Calculated properties

When Na₂MgH₄ (I4/mmm, No. 139) is calculated with r2SCAN+rVV10, the mean energy to give off all its H2 is 1.11 eV per molecule.
We ran r2SCAN on K₂NiH₅ (P4/mmm, No. 123) and found that its mean energy to give off all its H2 is 0.88 eV per molecule and its mass that it can give off as H2 is 3.55 %.
We ran r2SCAN on Li3RhH4 (Cmcm) and found that its mean energy to give off all its H2 is 1.66 eV per molecule and its mass that it can give off as H2 is 3.16 %.
When LiCaLaH₆ (P3, No. 143) is calculated with r2SCAN, the mean energy to give off all its H2 is 1.91 eV per molecule and the mass that it can give off as H2 is 3.15 %.
When KMgH3 (Pm-3m) is calculated with r2SCAN, the mean energy to give off all its H2 is 1.20 eV per molecule and the mass that it can give off as H2 is 4.55 %.
We ran r2SCAN on Rb₃Ir₂H₉ (P6₃/mmc, No. 194) and found that its mean energy to give off all its H2 is 1.22 eV per molecule and its mass that it can give off as H2 is 1.40 %.
We ran r2SCAN+rVV10 on Na3BeH5 (I4/mcm) and found that its mean energy to give off all its H2 is 1.16 eV per molecule.
When LiMnIrH₆ (F4̄3m, No. 216) is calculated with r2SCAN, the mean energy to give off all its H2 is 0.70 eV per molecule and the mass that it can give off as H2 is 2.32 %.